Formula  System  Method  Remark  Integrated IR absorption intensity per cell, polarised along the surface normal [km/mol]
hydroxylated α-cristobalite SiO₂(101) (single silanols, 4.9 OH/nm²)  band of the rock of CH2 bonded to C and Si (mixed with the rock of CH3 bonded to C; rock of CH2 bonded to two C; one mode per cell) at the reacting site after the step O-H* + Si(nPr)Cl3 → O-Si(nPr)Cl2* + HCl, 1.6 nm² cell  r²SCAN+rVV10  not checked against measurements; the product may have lower forms  2.4